DFT results

OFR2 predicts that Nb2Pd in Fmmm ((100) biaxial strain, ε = -1%) has a density of states N(E) averaged over approximately E_F ± 0.2 eV of 0.691 states/eV per atom, an avg. Fermi velocity v_F of 5.063 10⁵ m/s, an energy relative to the unstrained structure of 1.721 meV/atom and a half-trace of the in-plane stress tensor (compression negative) of -1.525 GPa. SevenNet-l3i5 (machine-learned potential) gives Nb4InC2S in P-6m2 a modulus of rigidity (Hill average) of 61.94 GPa, an E_Hill of 163.9 GPa, an elastic stiffness constant C11 of 232.6 GPa, an elastic stiffness constant C12 of 105.2 GPa, an elastic stiffness constant C13 of 113.4 GPa and an elastic stiffness constant C33 of 263.5 GPa. SevenNet-0 (machine-learned potential) gives In3BN4 in P-43m a formation energy from the elements of 0.02 eV atom⁻¹. r2SCAN+D3(BJ) gives alpha-O (at 4.5 gigapascals) a min. optical phonon freq. at Γ (imag. as negative) of 208.2 1/cm. HSE12 predicts that BaAu2Ga2 in I4/mmm (+2.25% uniaxial strain parallel to [001]) has a theoretical electronic band gap of 0.00 eV. LDA gives CaZrN2 in R-3m a theoretical electronic band gap of 0.31 eV. HSE06 predicts that Rb2TeBr4 in I4/mmm has a min. optical phonon freq. at Γ (imag. as negative) of 29.03 1/cm. PET-OMat-S (machine-learned potential) predicts that Mg4CuAl in I422 has an elastic stiffness constant C44 of 25.25 GPa, a polycrystalline Poisson's ratio ν (Hill average) of 0.343, a longitudinal sound velocity v_l (polycrystalline) of 5.258 km/s, a transverse elastic wave velocity in the polycrystal of 2.569 km/s and a Debye temperature from elastic wave velocities of 318.6 K.